Relaxed structures from a DFT study of the reaction N-H* + Ga(NMe2)3 → N-Ga(NMe2)2* + HNMe2 (first ligand exchange) on GaN(10-10), with one NH2 on each top Ga and one H on each top N

They can include metastable forms and reference structures, such as a clean host or a free molecule. Learned potentials proposed many of the starting structures, and made any amorphous part.

A slab (C4Ga49H47N62), relaxed in r2SCAN+rVV10 with the first 72 atoms held:
162
Lattice="10.8451 0 0 -4.9375 9.0948 0 0 0 32.5" pbc="T T F"
H 2.153 0.94 6
H 4.947 2.454 6.001
H 7.739 3.969 6
H -0.313 5.485 6.001
H 2.476 7.003 6
H 5.271 8.517 6.001
H 4.32 0.944 6.148
H 7.113 2.458 6.148
H -0.94 3.975 6.149
H 1.854 5.49 6.149
H 4.644 7.007 6.148
H -3.407 8.523 6.148
N 1.445 0.383 6.471
N 4.237 1.899 6.471
N 7.03 3.414 6.471
N -1.023 4.93 6.472
N 1.769 6.446 6.472
N 4.561 7.962 6.471
H 8.385 1.216 7.479
H 0.332 2.733 7.479
H 3.125 4.248 7.479
H 5.918 5.764 7.479
H -2.135 7.279 7.479
H 0.656 8.796 7.479
Ga 1.394 0.711 8.309
Ga 4.186 2.227 8.309
Ga 6.979 3.743 8.309
Ga -1.074 5.258 8.309
Ga 1.718 6.775 8.31
Ga 4.51 8.29 8.309
N 8.537 0.934 8.448
N 0.484 2.45 8.448
N 3.276 3.966 8.448
N 6.068 5.481 8.448
N -1.985 6.997 8.448
N 0.807 8.513 8.448
Ga 6.809 0.778 9.312
N 3.084 0.95 9.274
Ga -1.244 2.294 9.312
N 5.876 2.466 9.274
Ga 1.548 3.81 9.312
N 8.668 3.982 9.274
Ga 4.341 5.326 9.312
N 0.615 5.498 9.275
Ga -3.712 6.841 9.312
N 3.407 7.013 9.274
Ga -0.92 8.357 9.312
N 6.199 8.529 9.274
N 7.122 0.198 11.128
Ga 2.79 1.514 11.105
N -0.93 1.714 11.127
Ga 5.582 3.03 11.106
N 1.862 3.23 11.127
Ga 8.374 4.546 11.106
N 4.654 4.745 11.127
Ga 0.321 6.062 11.106
N -3.399 6.261 11.127
Ga 3.113 7.577 11.106
N -0.607 7.777 11.128
Ga 5.905 9.093 11.105
Ga 5.421 0.001 12.048
N 1.697 0.198 12.031
Ga 8.213 1.517 12.048
N 4.489 1.714 12.031
Ga 0.16 3.033 12.048
N 7.282 3.229 12.032
Ga 2.952 4.549 12.048
N -0.771 4.745 12.032
Ga 5.745 6.064 12.048
N 2.021 6.261 12.031
Ga -2.309 7.58 12.048
N 4.813 7.777 12.031
Ga 1.395 0.76 13.861
N 8.513 0.955 13.877
Ga 4.192 2.276 13.862
N 0.463 2.471 13.876
Ga 6.982 3.789 13.868
N 3.258 3.987 13.874
Ga -1.074 5.307 13.866
N 6.047 5.498 13.873
Ga 1.719 6.821 13.866
N -2.005 7.019 13.876
Ga 4.505 8.338 13.862
N 0.789 8.533 13.877
Ga 6.815 0.754 14.809
N 3.101 0.953 14.776
Ga 9.604 2.276 14.796
N 5.891 2.471 14.788
Ga 1.557 3.792 14.794
N -2.164 3.994 14.799
Ga 4.349 5.303 14.8
N 0.626 5.504 14.789
Ga 7.136 6.816 14.786
N 3.419 7.018 14.789
Ga -0.907 8.334 14.796
N 6.21 8.532 14.776
Ga 10.818 0.024 16.586
N 7.107 0.186 16.637
Ga 2.796 1.551 16.587
N 9.895 1.713 16.62
Ga 5.574 3.041 16.611
N 1.859 3.236 16.616
Ga -2.471 4.564 16.627
N 4.653 4.743 16.624
Ga 0.324 6.067 16.616
N 7.435 6.257 16.619
Ga 3.102 7.591 16.612
N -0.618 7.759 16.63
N 1.702 0.202 17.442
N 4.512 1.675 17.476
N 7.301 3.203 17.493
N -0.746 4.718 17.51
N 2.045 6.23 17.496
Ga -2.328 7.588 17.502
N 4.837 7.752 17.483
Ga 8.215 1.471 17.593
Ga 0.177 2.982 17.577
Ga 2.967 4.507 17.596
Ga 5.749 6.026 17.588
Ga 0.485 9.034 17.631
H 1.533 0.58 18.382
H 4.331 2.055 18.413
H 7.13 3.555 18.439
H 1.835 6.605 18.431
H 4.66 8.133 18.419
H -0.805 4.998 18.498
N 8.558 0.814 19.328
N 0.528 2.318 19.303
N 3.364 3.799 19.295
N 6.118 5.403 19.336
N -2.254 7.201 19.392
N 0.727 8.381 19.362
H 7.86 0.118 19.584
H -0.201 1.67 19.596
H 2.643 3.136 19.575
H 5.472 4.652 19.576
H -2.662 6.278 19.556
H -2.881 7.835 19.886
H 5.938 0.067 19.958
H 0.552 3.056 20
H 3.392 4.494 20.032
H 8.542 1.513 20.064
H 6.001 6.101 20.064
Ga -0.541 7.448 20.418
H 3.007 0.888 20.585
N -0.081 5.637 20.764
H 1.962 6.105 20.903
H -2.063 4.947 21.027
H 1.557 4.447 21.394
C 1.213 5.491 21.413
H 4.416 1.4 21.528
H -0.814 3.798 21.512
C -1.077 4.867 21.495
C 3.5 0.774 21.558
N -1.19 8.477 21.86
H 2.835 1.229 22.308
H -1.187 5.178 22.548
H 1.202 5.792 22.475
C -0.58 8.331 23.162
H 0.39 8.858 23.258
H -0.406 7.278 23.391
H -1.233 8.735 23.949

A slab (C4Ga49H47N62), relaxed in r2SCAN+rVV10 with the first 72 atoms held:
162
Lattice="10.8451 0 0 -4.9375 9.0948 0 0 0 32.5" pbc="T T F"
H 2.153 0.94 6
H 4.947 2.454 6.001
H 7.739 3.969 6
H -0.313 5.485 6.001
H 2.476 7.002 6
H 5.27 8.517 6.001
H 4.32 0.944 6.148
H 7.113 2.458 6.148
H -0.94 3.975 6.149
H 1.854 5.49 6.149
H 4.644 7.007 6.148
H -3.407 8.523 6.148
N 1.445 0.383 6.471
N 4.237 1.899 6.471
N 7.03 3.414 6.471
N -1.023 4.93 6.472
N 1.769 6.446 6.472
N 4.561 7.962 6.471
H 8.385 1.216 7.479
H 0.332 2.733 7.479
H 3.125 4.248 7.479
H 5.918 5.764 7.479
H -2.136 7.279 7.479
H 0.656 8.796 7.479
Ga 1.394 0.711 8.309
Ga 4.186 2.227 8.309
Ga 6.978 3.742 8.309
Ga -1.074 5.258 8.31
Ga 1.718 6.775 8.31
Ga 4.51 8.29 8.309
N 8.537 0.934 8.448
N 0.484 2.45 8.448
N 3.276 3.966 8.448
N 6.068 5.481 8.448
N -1.985 6.997 8.448
N 0.807 8.513 8.448
Ga 6.809 0.778 9.312
N 3.084 0.95 9.274
Ga -1.244 2.294 9.312
N 5.876 2.466 9.274
Ga 1.548 3.81 9.312
N 8.668 3.982 9.274
Ga 4.341 5.326 9.312
N 0.615 5.498 9.275
Ga -3.712 6.842 9.312
N 3.407 7.013 9.274
Ga -0.92 8.357 9.312
N 6.199 8.529 9.274
N 7.122 0.198 11.128
Ga 2.79 1.514 11.105
N -0.93 1.714 11.127
Ga 5.582 3.03 11.106
N 1.862 3.23 11.127
Ga 8.374 4.546 11.106
N 4.654 4.746 11.127
Ga 0.321 6.062 11.106
N -3.399 6.261 11.127
Ga 3.113 7.577 11.106
N -0.607 7.777 11.128
Ga 5.905 9.093 11.105
Ga 5.421 0.001 12.048
N 1.697 0.198 12.031
Ga 8.213 1.517 12.047
N 4.49 1.714 12.031
Ga 0.16 3.033 12.048
N 7.282 3.229 12.032
Ga 2.952 4.549 12.048
N -0.771 4.745 12.031
Ga 5.744 6.064 12.048
N 2.021 6.261 12.031
Ga -2.309 7.58 12.048
N 4.813 7.777 12.031
Ga 1.389 0.759 13.861
N 8.519 0.954 13.877
Ga 4.187 2.276 13.861
N 0.459 2.471 13.878
Ga 6.984 3.792 13.862
N 3.255 3.987 13.876
Ga -1.072 5.305 13.868
N 6.05 5.502 13.874
Ga 1.718 6.823 13.866
N -2.006 7.014 13.873
Ga 4.511 8.337 13.865
N 0.787 8.534 13.876
Ga 6.822 0.755 14.796
N 3.094 0.952 14.775
Ga 9.606 2.269 14.81
N 5.893 2.469 14.775
Ga 1.551 3.792 14.795
N -2.161 3.987 14.789
Ga 4.349 5.308 14.794
N 0.628 5.51 14.799
Ga 7.141 6.819 14.8
N 3.418 7.02 14.789
Ga -0.918 8.331 14.787
N 6.211 8.533 14.789
Ga 10.831 0.013 16.612
N 7.111 0.179 16.63
Ga 2.765 1.54 16.584
N 9.897 1.702 16.638
Ga 5.588 3.067 16.586
N 1.841 3.23 16.619
Ga 8.366 4.557 16.611
N 4.652 4.752 16.616
Ga 0.321 6.08 16.628
N 7.445 6.259 16.624
Ga 3.115 7.582 16.616
N -0.619 7.772 16.62
N 4.494 1.718 17.439
Ga 5.401 0.009 17.502
N 1.721 0.175 17.481
N 7.304 3.191 17.476
N -0.752 4.718 17.495
N 2.046 6.233 17.51
N 4.836 7.746 17.497
Ga 8.213 1.454 17.633
Ga 0.163 2.986 17.592
Ga 2.97 4.497 17.576
Ga 5.76 6.023 17.596
Ga -2.306 7.544 17.587
H 1.543 0.558 18.416
H 4.326 2.095 18.38
H 7.122 3.57 18.413
H -0.922 5.067 18.442
H 4.627 8.119 18.432
H 1.988 6.514 18.498
N 0.511 2.319 19.324
N 3.324 3.833 19.301
N 6.158 5.315 19.295
N -1.942 6.939 19.343
N 8.449 0.805 19.367
N 0.533 8.724 19.392
H -0.198 1.638 19.588
H 2.599 3.181 19.595
H 5.435 4.654 19.576
H -2.574 6.177 19.582
H 0.105 7.81 19.561
H 4.858 0.278 19.884
H 8.719 1.587 19.963
H 3.346 4.571 19.998
H 6.187 6.011 20.032
H 0.517 3.019 20.059
H -2.089 7.645 20.059
Ga 2.246 8.957 20.42
H 5.869 2.426 20.595
N 2.707 7.142 20.753
H 4.746 7.617 20.917
H 0.728 6.429 20.976
H 4.342 5.956 21.397
C 3.994 6.999 21.417
H 1.981 5.294 21.478
C 1.706 6.36 21.461
C 6.321 2.286 21.585
H 7.246 2.897 21.604
N 6.534 0.884 21.866
H 5.634 2.736 22.317
H 1.572 6.662 22.514
H 3.971 7.296 22.48
C 7.094 0.698 23.186
H 8.072 1.197 23.328
H 2.293 8.731 23.399
H 6.422 1.104 23.957

A slab (C4Ga49H47N62), relaxed in r2SCAN+rVV10 with the first 72 atoms held:
162
Lattice="10.8451 0 0 -4.9375 9.0948 0 0 0 32.5" pbc="T T F"
H 2.153 0.94 6
H 4.947 2.454 6.001
H 7.739 3.969 6
H -0.313 5.485 6.001
H 2.476 7.003 6
H 5.271 8.517 6.001
H 4.32 0.944 6.148
H 7.113 2.458 6.148
H -0.94 3.975 6.149
H 1.854 5.49 6.149
H 4.644 7.007 6.148
H -3.407 8.523 6.148
N 1.445 0.383 6.471
N 4.237 1.899 6.471
N 7.03 3.414 6.471
N -1.023 4.93 6.472
N 1.769 6.446 6.472
N 4.561 7.962 6.471
H 8.385 1.216 7.479
H 0.332 2.733 7.479
H 3.125 4.248 7.479
H 5.918 5.764 7.479
H -2.135 7.279 7.479
H 0.656 8.796 7.479
Ga 1.394 0.711 8.309
Ga 4.186 2.227 8.309
Ga 6.979 3.743 8.309
Ga -1.074 5.258 8.309
Ga 1.718 6.775 8.31
Ga 4.51 8.29 8.309
N 8.537 0.934 8.448
N 0.484 2.45 8.448
N 3.276 3.966 8.448
N 6.068 5.481 8.448
N -1.985 6.997 8.448
N 0.807 8.513 8.448
Ga 6.809 0.778 9.312
N 3.084 0.95 9.274
Ga -1.244 2.294 9.312
N 5.876 2.466 9.274
Ga 1.548 3.81 9.312
N 8.668 3.982 9.274
Ga 4.341 5.326 9.312
N 0.615 5.498 9.275
Ga -3.712 6.841 9.312
N 3.407 7.013 9.274
Ga -0.92 8.357 9.312
N 6.199 8.529 9.274
N 7.122 0.198 11.128
Ga 2.79 1.514 11.105
N -0.93 1.714 11.127
Ga 5.582 3.03 11.106
N 1.862 3.23 11.127
Ga 8.374 4.546 11.106
N 4.654 4.745 11.127
Ga 0.321 6.062 11.106
N -3.399 6.261 11.127
Ga 3.113 7.577 11.106
N -0.607 7.777 11.128
Ga 5.905 9.093 11.105
Ga 5.421 0.001 12.048
N 1.697 0.198 12.031
Ga 8.213 1.517 12.048
N 4.489 1.714 12.031
Ga 0.16 3.033 12.048
N 7.282 3.229 12.032
Ga 2.952 4.549 12.048
N -0.771 4.745 12.032
Ga 5.745 6.064 12.048
N 2.021 6.261 12.031
Ga -2.309 7.58 12.048
N 4.813 7.777 12.031
Ga 1.39 0.755 13.865
N 8.517 0.952 13.88
Ga 4.187 2.278 13.858
N 0.462 2.47 13.881
Ga 6.98 3.793 13.86
N 3.257 3.988 13.877
Ga -1.073 5.307 13.859
N 6.047 5.503 13.879
Ga 1.723 6.824 13.867
N -2.007 7.015 13.875
Ga 4.514 8.331 13.875
N 0.786 8.533 13.876
Ga 6.818 0.748 14.796
N 3.099 0.955 14.776
Ga 9.612 2.262 14.8
N 5.891 2.466 14.774
Ga 1.557 3.791 14.791
N -2.156 3.98 14.776
Ga 4.341 5.321 14.802
N 0.627 5.502 14.785
Ga 7.131 6.831 14.802
N 3.406 7.025 14.791
Ga -0.917 8.333 14.784
N -4.629 8.547 14.79
N 7.112 0.191 16.644
Ga 2.775 1.533 16.585
Ga 5.564 3.074 16.574
N 1.846 3.225 16.624
Ga -2.475 4.584 16.579
N 4.638 4.75 16.625
Ga 0.324 6.077 16.6
N 7.443 6.262 16.624
N -0.609 7.769 16.614
N 9.902 1.692 16.654
Ga 3.188 7.601 16.66
Ga 5.863 9.037 16.661
N 7.297 3.224 17.437
N 1.735 0.167 17.474
Ga 8.202 1.508 17.518
N 4.504 1.708 17.463
N -0.748 4.711 17.487
N 2.037 6.241 17.488
Ga 0.466 9.074 17.545
Ga 0.166 2.992 17.573
Ga 2.964 4.511 17.576
Ga 5.716 6.1 17.597
Ga -2.294 7.533 17.569
N 4.823 7.772 17.561
H 7.102 3.667 18.347
H 1.609 0.498 18.43
H 4.31 2.083 18.398
H -0.939 5.102 18.416
H 1.891 6.539 18.452
N 0.511 2.334 19.326
N 3.25 3.872 19.337
N 6.135 5.237 19.266
N -1.936 6.868 19.31
N 0.719 8.65 19.394
H 7.231 0.424 19.549
N 7.904 1.237 19.506
H 0.139 1.397 19.457
H 5.36 4.62 19.51
H 2.475 3.262 19.602
H -2.678 6.233 19.594
H 0.372 7.717 19.601
H 7.301 2.044 19.678
H 3.885 7.568 19.887
H 5.086 0.17 19.971
H 3.293 4.604 20.039
H 6.183 5.912 20.023
H -1.873 7.58 20.029
H 0.165 2.895 20.095
H 8.19 3.869 20.646
H -1.039 4.515 20.959
C 3.838 7.386 20.964
Ga 8.986 1.12 21.06
H 4.501 6.537 21.174
H 2.816 7.081 21.242
C -1.876 3.954 21.407
N 4.28 8.549 21.711
N 9.38 2.664 21.921
H -2.282 4.582 22.212
H 0.457 3.338 22.495
C -0.403 2.78 22.898
C 4.513 8.26 23.11
H -0.037 1.8 23.204
H 5.359 7.572 23.24
H 3.634 7.783 23.568
H 9.66 0.073 23.674
H -0.745 3.314 23.795
